Computed values

Calculations on an O atom (neighbours Ga at 1.93 Å (which has 5 O), In at 2.22 Å (5 O), In at 2.27 Å (4 O), In at 2.34 Å (6 O); 2.65 Å from the defect) at an O vacancy (charge +1; the missing O was bonded to 1 In and 3 Zn; nearest metals Zn at 2.0 Å, In at 2.1 Å, Zn at 2.2 Å, Zn at 2.5 Å and Zn at 3.4 Å) in amorphous InGaZnO4 with LAK on r2SCAN geometries (remark: a learned potential made the glass; it may ionize in a larger cell; this form is never the stable one in HSE06) yield a l = 0 component of the spin population in the atom's PAW augmentation sphere of 0.010 electrons and a p-projected spin density integrated over the atomic PAW sphere of 0.053 electrons.